Calculated properties

| formula | symmetry | case | method | remark | tensile surface stress averaged over directions [N/m] |
|---|---|---|---|---|---|
| (001) NdFeO3 surface | No. 62 | 2 O termination above O | r²SCAN+U | 4f levels left out | 1.8 |
| (001) FeMo2S4 surface | No. 15 | a half layer of Fe termination above S | DFT-r2SCAN | - | -0.2 |
| (001) LaPtAl surface | No. 62 | La termination above Pt | DFT-r2SCAN | - | 3.3 |
| (100) PuIr2Si2 surface | No. 129 | PuIr2Si2 termination above PuIr2Si2 | DFT-r2SCAN | - | 2.3 |
| (201) Ca3MgTe4 surface | No. 65 | Te termination above Ca3MgTe2 | r²SCAN+rVV10 | - | 0.8 |
| (100) Ba4Bi3 surface | No. 220 | a half layer of Bi termination above 2 Ba | r²SCAN+rVV10 | - | -0.1 |
| MnSiO3 | Pbcn | (010) surface, ending in MnO2 over Mn | r²SCAN+U | - | 0.7 |
| Sr2CuMnO3S | P4/nmm | (001) surface, ending in O over Sr | DFT-r2SCAN | - | 1.4 |
| Rh3Si4 | Pnma | (011) surface, ending in Si over RhSi | DFT-r2SCAN | - | -0.3 |
| TlBi2 | P6/mmm | (10-11) surface, ending in Bi over Tl | r²SCAN+rVV10 | - | 0.5 |
| Er2Ru3Ge5 | Ibam | (101) surface, ending in Ru over Ge | DFT-r2SCAN | - | 2.5 |
| (100) LaMg5Ir2 surface | No. 71 | LaMg5Ir2 termination above LaMg5Ir2 | DFT-r2SCAN | - | 0.8 |